Computed values

rhombohedral InSbO3 [R-3], 2D sheet, layer number N = 1; PBEsol+D3; hole mass (harmonic mean over directions): 1.944 m_e
AgBC4P2N2 [Cmm2]; TPSS; hole mass (harmonic mean over directions): 1.839 m_e
monoclinic Ga6Te3SeS2 [Cm]; LDA; hole mass (harmonic mean over directions): 0.378 m_e
monoclinic ZrSn2S4Se2 [C2/m], 2D sheet, layer number N = 1; r2SCAN+rVV10; hole mass (harmonic mean over directions): 0.467 m_e